At the N12 level, BaMg2P2O8 (space group R-3) shows an average electron effective mass of 0.47 m0.
At the DFT-r2SCAN level, tetragonal Sn$_{2}$CdBeAs$_{4}$ (space group I$\bar{4}$2m, No. 121) (remark: doubtful) shows an average electron effective mass of 0.04 m0.